Simulation summary

α-cristobalite SiO2(101) with 4.9 single silanols per nm², etch step (*O)SnF3 + HF(g) + H2O(g) → *OH + H2O(g) + SnF4(g) (HF breaking the last Sn-O back bond, with H2O as the proton's relay; once the site has reacted with 2 HF; Sn in place of the reacting Si atom; the site also has a dative bond to *OH), 1.63 nm² cell / rev-vdW-DF2//r²SCAN+rVV10 (remark: not checked against measurements; a lower adsorbed state, with the proton already passed, may exist; a proton is already shared or passed in the adsorbed state) / coadsorption energy E_coads of both reactant molecules (negative = bound) -1.63 eV